compound  symmetry  system  functional  remark  formation energy [eV]
La$_{3}$Pd  Cmcm  neutral native lanthanum interstitial, 24-atom cell, Pd-rich  vdW-DF2  doubtful: it includes the strain energy of another functional's geometry  3.86
TaWS$_{3}$Te  P1  neutral antisite tungsten on the sulfur sublattice (site 5 of 6), 24-atom cell, from the pure elements  r²SCAN+rVV10  -  4.52
potassium manganese chloride  I4/mcm  neutral chlorine-site vacancy (2-fold site), 30-atom cell, from the pure elements  DFT-HSE06  doubtful: it includes the strain energy of another functional's geometry  4.88
ScRu$_{2}$Ge$_{2}$  I4/mmm  neutral germanium-site vacancy, 25-atom cell, from the pure elements  PET-OMat-S (machine-learned potential)  doubtful: the cell, or its vacuum, may be too small for this result  2.20
RbNaMg2Bi2  P4mm  neutral Na vacancy, 24-atom cell, from the pure elements  DFT-r2SCAN  -  1.36
La$_{2}$Cu$_{2}$P$_{3}$  P-1  neutral lanthanum-site vacancy (10-fold site), 28-atom cell, from the pure elements  DFT-r2SCAN  -  5.29
scheelite YLF  -  neutral antisite lithium on the yttrium sublattice, 24-atom cell, from the pure elements  SevenNet-0+D3(BJ) (machine-learned potential)  doubtful: the cell, or its vacuum, may be too small for this result  12.35
Ti5NbRu6  Immm  neutral N interstitial, 24-atom cell, from the pure elements  PET-MAD-S 1.6 (machine-learned potential)  -  -0.97
InAl$_{4}$N$_{5}$  Imm2  neutral indium-site vacancy, 50-atom cell, from the pure elements  DFT-PBEsol  -  5.96
Fe$_{6}$BSi$_{2}$  P31m  neutral silicon-site vacancy, 27-atom cell, from the pure elements  DFT-r2SCAN  -  2.06
In$_{7}$GaAs$_{7}$Sb  Cm  neutral indium-site vacancy (site 4 of 5), 32-atom cell, from the pure elements  DFT-r2SCAN  -  3.48
HfZr$_{3}$NbN$_{5}$  I4mm  neutral antisite hafnium on the zirconium sublattice (site 3 of 3), 50-atom cell, from the pure elements  r²SCAN+SOC  doubtful: it includes the strain energy of another functional's geometry  -0.42
NbCo$_{4}$Ni  F-43m  neutral antisite niobium on the nickel sublattice, 24-atom cell, from the pure elements  vdW-DF-C09  doubtful: it includes the strain energy of another functional's geometry  -0.95
WTiMo2Se8  Pmm2  neutral Se vacancy (next to 2 Mo and 1 Ti), 24-atom cell, from the pure elements  optB88-vdW  doubtful: it includes the strain energy of another functional's geometry  2.24
In$_{6}$AlP$_{6}$Sb  R3m  neutral indium-site vacancy (site 3 of 6), 42-atom cell, from the pure elements  DFT-r2SCAN  -  1.39
filled beta-Mn-type Mo$_{3}$Ni$_{2}$N  -  neutral nickel-site vacancy, 24-atom cell, from the pure elements  r²SCAN+rVV10  doubtful: it includes the strain energy of another functional's geometry  2.63
NbWV$_{2}$S$_{8}$  Pmm2  neutral sulfur-site vacancy (next to 1 V and 2 W), 24-atom cell, from the pure elements  rVV10  -  3.09
Cd$_{4}$SnS$_{3}$Te$_{2}$  Cm  neutral tellurium-site vacancy (next to 3 Cd and 3 Sn), 30-atom cell, from the pure elements  DFT-r2SCAN  -  1.43
Pd$_{5}$AuAg$_{2}$  Pbam  neutral silver-site vacancy, 32-atom cell, from the pure elements  DFT-HSE06  doubtful: it includes the strain energy of another functional's geometry  1.61
gallium fluoride  Cmcm  neutral fluorine-site vacancy (site 4 of 4), 24-atom cell, Ga-rich  PET-OMat-S (machine-learned potential)  -  1.75
BaAgAuSnSe$_{4}$  C2  neutral silver-site vacancy, 32-atom cell, from the pure elements  PET-OMat-S (machine-learned potential)  -  0.42
InGa$_{2}$AlP$_{4}$  P3m1  neutral antisite phosphorus on the aluminum sublattice, 32-atom cell, from the pure elements  DFT-HSE06  doubtful: it includes the strain energy of another functional's geometry  3.41
Ni$_{2}$H  P-3m1  neutral nickel-site vacancy, 27-atom cell, Ni-rich  SevenNet-0 (machine-learned potential)  -  0.76
Ba$_{2}$AgZn$_{3}$In$_{4}$  P-4m2  neutral antisite barium on the indium sublattice (site 2 of 3), 30-atom cell, from the pure elements  r²SCAN+D4  doubtful  1.02